Simulation summary

Within r2SCAN, RuB [Immm] is found to have a mean Ru on-site force constant of 326 N/m and a mean B on-site force constant of 208 N/m. Within r2SCAN, Li4TiO4 [Cmcm] is found to have a mean Li on-site force constant of 83 N/m, a mean Ti on-site force constant of 579 N/m and a mean O on-site force constant of 209 N/m. Ba2HfVO6 [I4/mmm] was studied in r²SCAN+U, where its mean Ba on-site force constant equals 124 N/m, its mean Hf on-site force constant equals 341 N/m, its mean V on-site force constant equals 309 N/m and its mean O on-site force constant equals 164 N/m. orthorhombic O$_{6}$Pd$_{2}$PtZn [Cmmm] was studied in r2SCAN, where its mean Zn on-site force constant equals 79 N/m, its mean Pd on-site force constant equals 533 N/m, its mean Pt on-site force constant equals 498 N/m and its mean O on-site force constant equals 258 N/m.